At the transition-state theory on optB88-vdW//r2SCAN+rVV10 level, the reaction O-[C2H6ClSi]* + MoO2Cl2 → O-MoOCl2(O[C2H6ClSi])* at a full inhibitor layer of dichlorodimethylsilane (bound by SiMe2Cl2 + H* → SiC2H6Cl* + HCl; 2.8 per nm²), less one molecule per cell, on amorphous SiO2 with 4.1 OH/nm² (A = 1.45 nm², P = 10 Pa) (remark: not checked against measurements; an unconfirmed saddle; one patch of a glass that a learned potential made; the slab has a lower form; with estimated vibrations) shows a log10 of the first-order rate constant for reaction of the adsorbed species, in s⁻¹, at 400 °C of -1.8.